Relaxed structures from a DFT study of an O vacancy near the interface of HfO2 on GaAs(110)

They can include metastable forms and reference structures, such as a clean host or a free molecule. Learned potentials proposed many of the starting structures, and made any amorphous part.

A periodic cell (As96Ga96H8Hf78O155, charge +1, net moment 1 μB), relaxed in HSE06:
433
Lattice="11.3358 12.0234 0 -11.3358 12.0234 0 -0.0142 0.5917 27.5038" pbc="T T T"
As -4.297 12.134 0.007
As 7.04 12.15 -0.001
Ga -3.096 14.258 0.121
Ga 8.199 14.31 0.098
As 1.269 12.136 0.281
As -10.077 12.153 0.307
As 6.888 16.409 0.282
As 1.321 4.047 0.436
Ga 2.888 14.055 0.428
Ga -2.647 10.375 0.487
Ga 8.681 10.395 0.469
Ga -8.503 14.094 0.452
As 1.48 16.072 0.521
As -4.374 16.376 0.485
Ga -2.837 6.158 0.647
As -3.997 8.315 0.649
As 7.269 8.35 0.642
Ga -8.662 10.178 0.56
Ga 2.662 10.152 0.568
As 1.284 8.082 0.737
Ga -2.839 18.279 0.698
As 1.31 20.122 0.724
Ga 2.614 6.03 0.818
Ga 2.696 18.095 0.823
As -1.526 2.183 2.192
Ga -5.479 12.215 2.216
Ga 5.874 12.203 2.216
As -1.492 14.204 2.192
Ga 0.011 0.235 2.398
As -7.015 10.254 2.371
As 4.303 10.257 2.383
Ga 0.042 12.25 2.387
As -7.042 14.135 2.443
As 4.342 14.131 2.41
Ga 0.014 16.111 2.44
Ga 5.675 16.205 2.417
Ga -0.028 4.088 2.465
As 4.31 6.213 2.529
Ga -5.603 8.266 2.524
Ga 5.676 8.253 2.531
Ga -5.708 16.19 2.545
As 4.369 18.263 2.533
As -1.385 22.274 2.548
As -1.381 6.14 2.575
As -1.366 10.256 2.555
As -1.354 18.17 2.583
Ga -0.082 8.201 2.722
Ga -0.067 20.241 2.703
Ga -2.793 14.183 4.309
Ga 8.529 14.188 4.312
As 1.468 4.158 4.417
Ga 2.876 10.248 4.417
Ga -8.453 10.252 4.401
As -9.909 12.235 4.428
As -4.235 12.204 4.358
As 1.444 12.245 4.423
As 7.102 12.193 4.364
Ga 2.934 14.19 4.428
As 1.479 16.186 4.413
As 7.092 16.178 4.427
Ga -2.852 6.161 4.521
Ga 2.856 6.192 4.519
As -4.201 8.216 4.513
As 7.115 8.2 4.508
Ga -2.811 10.235 4.518
Ga 8.513 10.221 4.518
Ga -8.425 14.181 4.464
As -4.229 16.175 4.481
Ga -2.843 18.188 4.518
Ga 2.875 18.218 4.492
As 1.476 8.218 4.573
As 1.489 20.244 4.553
As -1.395 2.188 6.35
As -1.383 14.21 6.348
Ga 0.041 4.181 6.408
As -7.063 10.219 6.427
As 4.273 10.208 6.441
Ga -5.627 12.205 6.377
Ga 5.705 12.199 6.377
Ga 0.054 16.201 6.403
Ga 5.697 16.196 6.448
Ga 0.027 0.191 6.458
As -1.385 6.185 6.481
As 4.297 6.186 6.512
Ga -5.647 8.212 6.482
Ga 5.693 8.205 6.504
As -1.365 10.208 6.499
Ga 0.045 12.216 6.455
As -7.051 14.194 6.483
As 4.289 14.193 6.466
Ga -5.639 16.191 6.486
As -1.373 18.209 6.468
As 4.297 18.214 6.493
Ga 0.04 20.221 6.527
As -1.374 22.221 6.5
Ga 0.033 8.195 6.551
As 1.482 4.199 8.39
Ga -8.477 10.222 8.442
As -4.197 12.19 8.368
As 7.138 12.185 8.367
Ga -2.795 14.206 8.365
Ga 8.53 14.212 8.366
As 1.487 16.211 8.386
Ga -2.813 6.191 8.474
Ga 2.898 6.197 8.534
As -4.223 8.21 8.479
As 1.469 8.182 8.535
As 7.116 8.204 8.512
Ga -2.771 10.19 8.505
Ga 2.867 10.202 8.463
Ga 8.564 10.189 8.515
As -9.911 12.21 8.489
As 1.442 12.195 8.488
Ga -8.479 14.193 8.475
Ga 2.868 14.183 8.468
As -4.22 16.206 8.474
As 7.103 16.207 8.455
Ga -2.803 18.213 8.454
Ga 2.889 18.217 8.505
As 1.475 20.215 8.503
As -1.339 2.217 10.348
Ga -5.639 12.198 10.337
Ga 5.707 12.186 10.342
As -1.311 14.216 10.338
Ga 0.081 4.213 10.366
Ga 0.098 16.221 10.37
Ga 5.639 16.199 10.438
As -1.366 18.201 10.427
As -1.395 6.178 10.474
Ga -5.672 8.237 10.457
Ga 5.689 8.234 10.522
As -7.113 10.227 10.464
As -1.321 10.153 10.515
As 4.234 10.21 10.495
Ga -11.29 12.223 10.541
Ga 0.055 12.186 10.533
As -7.075 14.184 10.478
As 4.269 14.165 10.479
Ga -5.687 16.199 10.452
As 4.278 18.238 10.536
Ga 0.082 20.174 10.512
As -1.308 22.195 10.52
As 4.29 6.215 10.579
Ga 0.075 8.136 10.55
As -4.04 12.184 12.205
As 7.31 12.201 12.209
Ga -2.797 14.281 12.244
As 1.548 4.173 12.33
Ga 8.521 14.32 12.269
As 1.604 16.174 12.306
Ga -2.888 18.218 12.334
Ga -2.955 6.208 12.372
As -4.244 16.202 12.413
As 7.031 16.213 12.435
As -4.312 8.227 12.467
As 7.114 8.239 12.529
Ga -2.769 10.112 12.483
Ga -8.573 10.213 12.483
Ga 2.768 10.175 12.513
Ga 8.618 10.161 12.516
As 1.471 20.15 12.548
As 1.453 8.103 12.615
As -9.932 12.244 12.627
As 1.402 12.204 12.629
Ga 2.951 14.125 12.579
Ga -8.397 14.164 12.57
Ga 2.982 6.144 12.709
Ga 2.998 18.181 12.673
Ga -5.665 12.096 13.912
Ga 5.696 12.115 13.925
Ga 0.017 4.551 14.138
Ga 0.102 16.483 14.122
As -1.281 2.373 14.224
As -1.249 14.34 14.213
As -1.568 18.177 14.331
As -1.704 6.215 14.444
Ga -0.212 8.185 14.427
As -7.182 10.234 14.412
As 4.198 10.238 14.435
Ga -0.152 20.205 14.375
Ga -5.683 8.257 14.528
As -6.963 14.098 14.542
Ga -5.492 16.103 14.522
Ga 5.692 16.187 14.511
Ga 5.728 8.297 14.578
Ga -0.19 12.154 14.57
Ga 11.199 12.284 14.614
As 4.364 14.074 14.574
As 4.487 6.153 14.738
As -1.589 10.183 14.667
As -1.486 22.294 14.71
As 4.313 18.206 14.785
O 1.234 5.244 15.308
H -2.318 14.44 15.299
H 9.026 14.42 15.342
O 1.19 17.014 15.482
O -4.9 11.719 15.601
O 6.513 11.693 15.579
H -4.742 8.491 15.758
O -4.175 15.988 15.932
H 6.574 8.607 15.969
O 6.985 16.129 15.956
O 0.492 20.067 16.248
O 0.309 8.055 16.322
O 0.149 0.819 16.508
O 0.115 12.657 16.457
Hf -6.98 11.992 16.6
Hf 4.37 11.944 16.654
Hf -2.864 17.572 16.699
O -2.361 19.674 16.727
Hf -3.041 5.536 16.788
Hf 1.43 6.298 16.858
Hf 1.453 18.261 16.872
O -4.705 18.308 17.021
O -2.728 7.837 17.224
Hf -1.025 21.038 17.227
Hf -1.195 9.052 17.344
Hf 7.282 11.483 17.323
O -2.472 3.623 17.43
O -4.841 6.227 17.449
O 2.715 10.798 17.446
Hf -4.147 11.6 17.38
Hf -0.959 14.253 17.4
O 3.041 7.507 17.523
O -8.653 10.84 17.471
O 5.943 13.141 17.537
O -5.513 13.219 17.517
O -8.247 13.31 17.453
O 3.061 13.252 17.461
O -2.244 15.825 17.504
O 2.86 4.956 17.609
Hf 4.646 5.953 17.594
O -2.854 13.311 17.556
O 3.151 19.549 17.634
Hf -0.914 2.326 17.651
O -6.028 10.53 17.738
O 5.378 10.486 17.739
O 8.827 12.883 17.724
Hf -4.405 14.875 17.655
Hf 6.735 14.934 17.654
O -2.405 10.657 17.808
O 4.97 15.816 17.783
O -6.239 15.872 17.752
O 2.783 17.008 17.817
O 8.434 9.832 17.865
O 0.042 5.479 17.956
O -0.069 17.681 17.953
Hf 4.553 18.016 17.999
Hf 1.297 12.174 18.052
Hf -9.987 12.325 18.062
O 0.975 14.587 18.118
Hf -3.961 20.001 18.1
O 1.097 2.587 18.179
Hf 3.661 9.244 18.42
Hf -7.692 9.347 18.443
Hf -8.114 15.146 18.379
Hf 3.088 15.074 18.398
O 5.273 7.752 18.517
O -0.249 22.607 18.61
O -0.042 10.512 18.716
O -2.855 18.374 18.708
O -2.664 5.899 18.773
Hf -3.984 7.517 18.933
O -0.733 7.94 19.048
O -0.62 13.097 19.047
O -0.67 20.05 19.013
O -0.41 1.083 19.199
O -6.125 7.715 19.197
O 7.381 11.541 19.464
O -4.071 11.795 19.488
Hf -2.013 11.744 19.582
Hf 9.397 11.846 19.568
O -0.912 3.564 19.722
Hf -0.81 5.92 19.664
O 7.063 15.207 19.676
O -4.2 15.3 19.679
Hf -0.994 18.059 19.653
O 2.046 9.184 19.792
O -3.744 9.251 19.809
O 2.043 21.267 19.823
O 1.878 12.803 19.919
O -0.922 15.789 19.947
O -6.267 17.451 19.868
O 2.262 3.918 20.022
O -9.337 12.841 19.971
O 4.288 14.203 20.005
O 4.875 17.231 19.975
O 6.971 8.615 20.077
O 4.105 10.669 20.093
O -6.98 14.348 20.07
O 2.164 15.785 20.061
O -7.12 10.306 20.177
Hf 0.755 2.551 20.448
Hf 0.08 9.184 20.38
Hf 0.599 14.507 20.393
Hf 0.067 21.282 20.378
Hf 5.281 7.314 20.638
Hf -5.077 10.475 20.637
Hf 6.182 10.504 20.647
O -4.17 6.827 20.84
Hf -2.616 3.456 20.905
O 8.938 13.318 20.92
O 0.645 6.428 21.039
O -2.405 13.345 20.972
Hf -2.625 15.483 20.975
Hf 5.444 15.479 21.023
Hf -5.84 15.749 20.973
O -1.298 10.619 21.083
Hf 3.506 12.538 21.103
O -2.375 17.567 21.108
O 0.49 18.31 21.076
O -1.27 22.708 21.1
O -1.989 5.338 21.235
O 3.377 7.119 21.348
Hf -7.813 12.757 21.25
Hf 5.168 18.808 21.258
O 3.194 19.105 21.395
Hf 2.339 5.294 21.567
Hf 3.053 9.21 21.592
O -5.922 12.13 21.565
O 5.463 12.186 21.581
Hf 2.161 17.168 21.603
O -1.323 20.169 21.647
O -1.339 8.08 21.7
Hf 3.068 21.23 21.704
O -6.109 8.814 21.867
O 5.129 9.109 21.875
O 0.134 13.234 21.973
O 0.15 1.378 22.055
O 0.937 3.786 22.124
O 7.162 16.374 22.103
O 1.091 8.933 22.2
O 0.932 15.614 22.178
O -4.184 16.357 22.203
O 1.089 20.923 22.19
O -3.868 10.829 22.338
O 7.494 10.831 22.296
O -7.288 16.321 22.278
O 4.028 16.299 22.28
O -5.297 18.808 22.442
O -8.311 11.12 22.485
O 3.042 11.073 22.497
Hf -3.223 6.293 22.591
O 2.991 13.788 22.601
O -8.483 13.955 22.606
O -5.46 14.367 22.744
Hf -3.333 18.322 22.703
O -2.073 3.022 22.813
Hf -2.183 9.606 22.766
Hf 9.674 12.972 22.846
O 5.884 14.37 22.771
Hf -2.165 21.659 22.774
Hf -1.678 12.99 22.881
O -2.068 15.067 22.885
Hf 0.164 7.279 23.069
Hf 0.116 19.283 23.061
O -5.532 6.516 23.181
O -3.636 8.279 23.347
O 1.813 6.001 23.387
Hf -5.117 12.297 23.375
Hf 6.247 12.27 23.405
O 1.675 17.932 23.391
O -3.587 20.341 23.405
O -1.393 6.089 23.613
Hf 1.173 14.108 23.589
O -1.494 18.111 23.645
Hf 0.943 2.478 23.726
Hf 5.75 8.576 23.764
O -1.355 11.185 23.803
O 10.015 11.201 23.801
Hf -5.58 8.674 23.891
O -7.864 8.921 23.918
O 3.478 8.909 23.977
O -3.455 13.172 24.033
O 7.899 13.176 24.005
Hf 4.188 15.049 24.04
Hf -7.132 15.068 23.97
Hf -3.816 15.203 24.031
Hf 7.55 15.225 24
O -1.111 8.624 24.201
O -1.09 20.658 24.182
O 5.573 10.546 24.264
O -5.839 10.626 24.271
O -3.572 5.337 24.471
Hf 3.49 11.243 24.501
Hf -7.968 11.37 24.507
O 4.601 12.914 24.517
O -6.796 12.967 24.454
O -3.78 17.41 24.537
O -0.636 1.506 24.58
O 1.751 12.293 24.624
O -9.642 12.475 24.638
O -0.518 13.473 24.552
O 2.279 15.294 24.742
O 4.018 5.025 24.822
O 3.959 17.039 24.838
O 2.4 3.244 24.858
O 0.169 4.283 24.875
O 5.898 15.577 25.045
O -5.458 15.467 25.134
O 0.885 19.402 25.147
O 0.843 7.271 25.2
Hf 5.756 17.727 25.198
Hf 2.018 5.27 25.28
O 5.677 7.426 25.332
O 0.064 16.611 25.277
Hf 1.946 17.326 25.335
O 0.949 21.976 25.348
Hf -1.555 5.11 25.361
O 0.914 9.846 25.371
Hf -0.042 11.645 25.396
Hf -0.038 23.764 25.401
O -5.71 7.652 25.542
Hf -1.688 17.239 25.46
Hf -5.583 17.523 25.606
Hf 2.516 8.526 25.685
Hf 2.539 20.599 25.67
O -2.544 3.391 25.77
O -2.61 15.443 25.801
Hf -0.634 8.571 26.109
Hf -0.594 20.672 26.087
O 3.405 10.282 26.321
O -7.929 10.353 26.297
O 3.135 6.762 26.44
O 3.095 18.837 26.423
O -1.624 6.775 26.576
O -1.342 10.445 26.605
O -1.67 18.941 26.614
O -1.339 22.507 26.601
H 3.864 14.631 26.699
H -7.443 14.686 26.815
H 6.384 8.83 26.928
H -4.918 8.842 26.962

A periodic cell (As96Ga96H8Hf78O155), relaxed in HSE06:
433
Lattice="11.3358 12.0234 0 -11.3358 12.0234 0 -0.0142 0.5917 27.5038" pbc="T T T"
As -4.287 12.139 -0.002
Ga -3.123 14.294 0.107
Ga 8.214 14.295 0.108
As -10.09 12.129 0.3
As 1.247 12.131 0.303
As -4.436 16.395 0.286
As 6.901 16.396 0.285
As 1.32 4.038 0.433
Ga -8.508 14.069 0.434
Ga 2.832 14.07 0.437
As 1.328 16.064 0.437
Ga -2.643 10.374 0.478
Ga 8.695 10.373 0.473
Ga -2.831 6.163 0.632
As 7.334 8.317 0.649
Ga -8.679 10.154 0.57
Ga 2.655 10.154 0.574
Ga -2.832 18.187 0.628
As 1.286 8.079 0.721
As -4.001 8.316 0.652
As 1.286 20.104 0.716
Ga 2.623 6.025 0.796
Ga 2.627 18.054 0.796
As -1.523 2.175 2.193
Ga -5.489 12.212 2.198
Ga 5.848 12.211 2.198
As -1.523 14.2 2.192
Ga 0.018 0.228 2.401
As -7.027 10.245 2.369
As 4.309 10.245 2.372
Ga 0.017 12.253 2.403
As -7.04 14.143 2.415
As 4.299 14.143 2.418
Ga -5.679 16.197 2.413
Ga 5.659 16.198 2.411
Ga -0.029 4.084 2.461
As 4.318 6.21 2.5
Ga -5.636 8.242 2.505
Ga 5.698 8.242 2.503
Ga -0.028 16.109 2.46
As 4.32 18.234 2.501
As -1.384 6.138 2.566
As -1.378 10.25 2.554
As -1.384 18.162 2.562
As -1.378 22.273 2.552
Ga -0.085 8.2 2.705
Ga -0.084 20.224 2.701
As -4.257 12.197 4.35
As 7.08 12.196 4.35
Ga -2.82 14.183 4.303
Ga 8.516 14.182 4.304
As 1.465 4.156 4.409
Ga -8.466 10.243 4.402
Ga 2.87 10.244 4.404
As -9.905 12.239 4.426
As 1.431 12.24 4.428
Ga -8.417 14.185 4.446
Ga 2.919 14.186 4.446
As -4.259 16.174 4.42
As 1.465 16.18 4.409
As 7.078 16.174 4.42
Ga -2.863 6.155 4.509
Ga 2.858 6.188 4.487
As -4.23 8.199 4.499
As 7.105 8.199 4.497
Ga -2.838 10.224 4.507
Ga 8.498 10.223 4.506
Ga -2.863 18.179 4.506
Ga 2.859 18.211 4.486
As 1.471 8.213 4.556
As 1.471 20.235 4.553
As -1.408 2.184 6.339
As -1.408 14.208 6.339
Ga 0.03 4.176 6.4
As -7.08 10.211 6.429
As 4.255 10.211 6.431
Ga -5.645 12.199 6.373
Ga 5.691 12.198 6.373
Ga -5.651 16.193 6.448
Ga 0.03 16.2 6.399
Ga 5.685 16.193 6.448
Ga 0.022 0.191 6.454
As -1.397 6.182 6.468
As 4.28 6.185 6.487
Ga -5.661 8.206 6.48
Ga 0.019 8.195 6.532
Ga 5.674 8.206 6.479
As -1.389 10.203 6.489
Ga 0.022 12.215 6.455
As -7.062 14.193 6.476
As 4.275 14.193 6.477
As -1.397 18.205 6.465
As 4.281 18.209 6.486
Ga 0.019 20.217 6.529
As -1.389 22.225 6.488
As 1.461 4.19 8.386
Ga -8.497 10.215 8.448
Ga 2.838 10.215 8.45
As -4.218 12.188 8.367
As 7.118 12.187 8.366
Ga -2.818 14.209 8.357
Ga 8.518 14.208 8.357
As 1.462 16.214 8.384
Ga -2.824 6.189 8.466
Ga 2.871 6.192 8.501
As -4.237 8.207 8.476
As 1.449 8.186 8.515
As 7.099 8.207 8.474
Ga -2.789 10.191 8.504
Ga 8.548 10.19 8.504
As -9.926 12.206 8.492
As 1.41 12.207 8.493
Ga -8.488 14.189 8.476
Ga 2.848 14.189 8.476
As -4.244 16.206 8.454
As 7.093 16.206 8.455
Ga -2.824 18.212 8.463
Ga 2.872 18.216 8.501
As 1.451 20.21 8.512
As -1.356 2.209 10.336
Ga -5.657 12.193 10.344
Ga 5.679 12.192 10.344
As -1.356 14.233 10.337
Ga 0.068 4.204 10.373
Ga -5.704 16.203 10.447
Ga 0.068 16.227 10.37
Ga 5.632 16.202 10.446
As -1.402 6.177 10.459
As 4.265 6.212 10.527
Ga 0.057 8.146 10.536
Ga -5.683 8.239 10.46
Ga 5.653 8.238 10.459
As -7.133 10.223 10.472
As -1.336 10.164 10.513
As 4.203 10.222 10.474
Ga 0.024 12.212 10.549
As -7.094 14.181 10.488
As 4.243 14.18 10.488
As -1.401 18.201 10.454
As 4.266 18.236 10.528
Ga 0.058 20.168 10.531
As -1.335 22.187 10.513
Ga 0.025 24.234 10.548
As -4.047 12.189 12.204
As 7.29 12.186 12.203
As 1.53 4.173 12.337
Ga -2.839 14.309 12.254
Ga 8.499 14.306 12.254
As 1.531 16.196 12.332
Ga -2.948 6.216 12.365
As -4.307 16.223 12.445
As 7.03 16.219 12.445
Ga -2.943 18.239 12.364
As -4.307 8.234 12.463
As 7.03 8.232 12.459
Ga -2.76 10.124 12.503
Ga 8.576 10.12 12.503
Ga -8.596 10.211 12.497
Ga 2.742 10.212 12.501
As 1.458 8.117 12.575
As -9.97 12.233 12.646
As 1.365 12.233 12.647
Ga -8.423 14.155 12.59
Ga 2.91 14.153 12.586
As 1.457 20.14 12.571
Ga 2.978 6.148 12.657
Ga 2.976 18.17 12.656
Ga -5.649 12.104 13.931
Ga 5.689 12.101 13.931
As -1.315 2.342 14.206
Ga -0.003 4.504 14.157
As -1.315 14.371 14.205
Ga 0 16.527 14.153
As -1.663 6.244 14.415
Ga -0.15 8.2 14.428
As -7.171 10.237 14.408
As 4.167 10.236 14.412
As -1.661 18.261 14.412
Ga -0.155 20.215 14.419
Ga 5.657 8.25 14.516
Ga -5.686 8.25 14.516
Ga -5.631 16.192 14.543
Ga 5.694 16.182 14.535
Ga -0.21 12.239 14.634
Ga 11.124 12.23 14.631
As -6.979 14.088 14.564
As 4.353 14.081 14.563
As -1.536 10.199 14.684
As -1.541 22.217 14.686
As 4.3 6.191 14.759
As 4.301 18.208 14.759
H -2.357 14.437 15.303
H 8.973 14.42 15.299
O 1.154 5.066 15.442
O 1.165 17.071 15.44
O -4.854 11.686 15.6
O 6.486 11.697 15.603
H -4.733 8.471 15.737
H 6.621 8.472 15.73
O 7.013 16.142 15.97
O -4.314 16.164 15.97
O 0.409 8.032 16.322
O 0.414 20.043 16.31
O 0.076 0.737 16.518
O 0.081 12.774 16.519
Hf -6.965 11.949 16.612
Hf 4.364 11.953 16.614
Hf -3.016 5.606 16.738
Hf 1.578 6.271 16.829
Hf -3.004 17.675 16.772
Hf 1.565 18.283 16.828
O -2.676 7.901 17.215
O -2.632 19.837 17.217
O -2.299 3.798 17.322
Hf -1.103 9.075 17.333
O -2.284 15.853 17.335
Hf -1.108 21.056 17.331
O -4.804 6.302 17.436
Hf -4.108 11.619 17.387
Hf 7.216 11.581 17.392
O -8.602 10.774 17.479
O 2.731 10.781 17.49
O -8.254 13.235 17.463
O -5.472 13.229 17.462
O 3.078 13.24 17.469
O 5.863 13.204 17.494
O -4.805 18.335 17.453
Hf -0.944 2.335 17.648
Hf -0.946 14.374 17.645
Hf -4.405 14.903 17.622
Hf 6.918 14.882 17.637
O 3.237 19.524 17.636
O 2.899 4.932 17.705
O 3.26 7.505 17.653
O -2.797 13.342 17.701
O 8.548 13.295 17.74
O 2.891 16.954 17.723
O -5.969 10.529 17.771
O 5.357 10.511 17.751
O 8.935 10.583 17.841
O -2.363 10.665 17.818
O -6.239 15.817 17.869
O 5.095 15.807 17.864
Hf 4.647 5.946 18.021
O 0.218 17.586 18.044
Hf 4.635 17.977 18.013
O 0.251 5.568 18.061
Hf -10.033 12.216 18.058
Hf 1.295 12.224 18.068
O 1.084 2.485 18.198
O 1.08 14.512 18.215
Hf -8.129 15.061 18.383
Hf 3.208 15.06 18.398
Hf -7.636 9.314 18.473
Hf 3.7 9.325 18.479
O -2.612 5.957 18.733
O 0.054 10.454 18.68
O 0.035 22.486 18.681
O -2.639 17.966 18.8
Hf -3.913 7.573 18.923
Hf -3.943 19.563 19.023
O -0.5 0.968 19.139
O -0.705 7.964 19.062
O -0.519 12.996 19.138
O -0.678 19.98 19.064
O -6.06 7.757 19.227
O 5.304 7.737 19.282
O 7.263 11.707 19.502
O -4.079 11.799 19.492
Hf -0.786 5.953 19.646
Hf -2.008 11.728 19.591
Hf 9.347 11.72 19.566
O -0.912 3.481 19.676
O -4.186 15.24 19.666
O 7.151 15.245 19.667
O -0.909 15.529 19.704
Hf -0.789 17.974 19.652
O 2.149 9.107 19.867
O -3.671 9.277 19.875
O 2.148 21.127 19.861
O 2.251 3.765 20.05
O -9.397 12.718 19.982
O 1.939 12.723 19.992
O -7.002 14.173 20.041
O -6.44 17.253 19.996
O 4.911 17.26 19.989
O 7.681 9.162 20.06
O 4.345 14.176 20.056
O 2.255 15.784 20.065
O -7.125 10.368 20.214
O 4.228 10.351 20.222
Hf 0.723 2.426 20.433
Hf 0.158 9.187 20.377
Hf 0.719 14.454 20.446
Hf 0.157 21.218 20.378
Hf -5.058 10.49 20.65
Hf 6.285 10.458 20.708
O -4.089 6.821 20.822
Hf -2.557 3.403 20.925
Hf -2.569 15.449 20.923
O -2.398 13.301 20.971
O 8.932 13.281 20.959
Hf -5.811 15.477 20.967
Hf 5.527 15.489 20.983
O 0.667 6.383 21.052
O -1.223 10.623 21.082
O 0.658 18.382 21.066
O -1.226 22.655 21.081
O -1.936 5.298 21.226
Hf -7.845 12.622 21.244
O -1.993 17.367 21.221
Hf 5.255 6.773 21.267
Hf 3.495 12.626 21.254
Hf 5.26 18.838 21.251
O 3.289 7.079 21.443
O 3.287 19.097 21.443
Hf 2.263 5.166 21.566
O -5.914 12.116 21.614
O 5.421 12.098 21.638
Hf 2.271 17.19 21.578
O -1.281 8.063 21.681
Hf -8.217 9.17 21.74
Hf 3.123 9.165 21.743
O -1.264 20.093 21.672
O -6.052 8.834 21.88
O 5.272 8.815 21.904
O 0.161 1.295 22.08
O 0.901 3.699 22.117
O 0.162 13.32 22.09
O 0.906 15.72 22.131
O -4.141 16.385 22.103
O 7.218 16.357 22.118
O 1.136 8.927 22.23
O -7.228 16.309 22.249
O 1.143 20.947 22.227
O -3.813 10.856 22.343
O 4.109 16.3 22.26
O 7.522 10.86 22.388
Hf -3.166 6.265 22.579
O -8.282 11.067 22.561
O 3.05 11.066 22.562
O -8.442 13.896 22.59
O 2.896 13.893 22.603
Hf -3.202 18.293 22.575
Hf -2.144 9.587 22.74
O -5.405 14.349 22.713
O 5.925 14.341 22.723
Hf -2.148 21.603 22.729
O -2.022 2.988 22.844
O -2.035 15.034 22.844
Hf -1.671 12.938 22.863
Hf 9.664 12.919 22.851
Hf 0.196 7.257 23.06
Hf 0.188 19.273 23.057
O -5.463 6.513 23.175
O -5.439 18.531 23.164
O -3.596 8.273 23.329
O -3.598 20.293 23.331
O 1.779 5.907 23.383
Hf -5.079 12.278 23.406
Hf 6.254 12.281 23.431
O 1.784 17.932 23.39
O -1.353 6.068 23.618
O -1.365 18.093 23.614
Hf 0.949 2.412 23.743
O -1.313 11.158 23.793
Hf 0.956 14.434 23.753
O -1.305 23.169 23.787
Hf -5.534 8.654 23.911
Hf 5.803 8.657 23.917
O -7.806 8.845 23.946
O 3.521 8.848 23.955
O -3.427 13.171 24.043
O 7.916 13.168 24.047
Hf -7.115 15.067 23.964
Hf 4.224 15.063 23.98
Hf -3.742 15.212 24.014
Hf 7.602 15.209 24.011
O -1.087 8.611 24.181
O -1.091 20.631 24.174
O -5.799 10.609 24.302
O 5.528 10.606 24.318
O -3.524 5.325 24.477
O -6.747 12.979 24.483
O 4.581 12.976 24.502
O -3.534 17.349 24.476
O -0.623 1.446 24.601
Hf -7.921 11.38 24.553
Hf 3.409 11.374 24.557
O -0.624 13.479 24.61
O -9.62 12.437 24.665
O 1.711 12.436 24.669
O 2.421 3.224 24.833
O 4.007 5.045 24.788
O 2.422 15.247 24.846
O 4.007 17.064 24.801
O 0.181 4.237 24.895
O 0.18 16.263 24.899
O -5.42 15.559 25.017
O 5.926 15.563 25.017
O 0.874 7.285 25.167
Hf -5.518 17.702 25.202
Hf 5.818 17.708 25.193
O 0.871 19.309 25.168
Hf 2.028 5.255 25.285
O 0.948 9.878 25.34
Hf 2.028 17.28 25.291
O 0.948 21.899 25.332
Hf -1.521 5.099 25.376
Hf -0.041 11.675 25.396
Hf -1.525 17.125 25.367
Hf -0.039 23.695 25.389
O -5.64 7.623 25.557
O 5.686 7.615 25.555
Hf 2.537 8.542 25.677
Hf 2.537 20.567 25.666
O -2.518 3.384 25.787
O -2.526 15.409 25.783
Hf -0.611 8.58 26.084
Hf -0.612 20.602 26.076
O -7.929 10.318 26.308
O 3.405 10.317 26.316
O 3.101 6.771 26.421
O 3.102 18.802 26.419
O -1.603 6.79 26.569
O -1.335 10.436 26.597
O -1.606 18.813 26.565
O -1.334 22.459 26.592
H -7.455 14.64 26.788
H 3.886 14.639 26.792
H -4.914 8.852 26.96
H 6.42 8.855 26.958
As 7.036 12.731 27.501
